Computed values

Within the study of a defect (r2SCAN, against HSE06's band edges), a Na_i center in Ag2CClNO4S in C2/c is found to have a formation energy of the defect with the Fermi level at mid-gap, under growth conditions that favour it of 2.38 eV and a midgap interstitial formation energy E_form relative to the elemental phase of -1.51 eV.